Computed values

With r2SCAN+rVV10, we obtain for ScRuP (Pnma) a volume of 15 Å³ per atom.